Calculated properties

compound, space group, system, method, remark, result
Fe3Co2Ni, "Cmmm, No. 65", "neutral vacant Co site (Va_Co), 24-atom cell, chemical potentials of the pure elements", DFT (r2SCAN), doubtful: it includes the strain energy of another functional's geometry, defect formation enthalpy ΔHf 1.85 eV
CoPtNi, "P3m1, No. 156", "(11-20) surface plane, 5.2-Å-thick slab", DFT (PBEsol), -, surface energy per unit area 2.37 J/m2
Mg3Zn2O5, "Immm, No. 71", "(010) surface plane, 6.4-Å-thick slab", rigid-ion Morse (force field), -, surface energy per unit area 1.07 J/m2
SnSi2, "C2/m, No. 12", -, hybrid DFT (HSE06), -, computed E_gap 0.87 eV
RuB2, Pmmn, "neutral C interstitial, 24-atom cell, B-rich", LAK, doubtful: it includes the strain energy of another functional's geometry, defect formation enthalpy ΔHf 5.95 eV
HfTiSi2, Pmn21, "(100) surface, 7.4 Å film", PW91, -, work function φ 3.80 eV
Ru2CoAl3, "Cmmm, No. 65", "neutral vacant Ru site (Va_Ru), 24-atom cell, chemical potentials of the pure elements", DFT (PBE), doubtful: it includes the strain energy of another functional's geometry, defect formation enthalpy ΔHf 1.44 eV
Bi2BrI5, Cm, -, PBE+D3(BJ), without LO-TO splitting, highest Γ-point phonon frequency 143 cm-1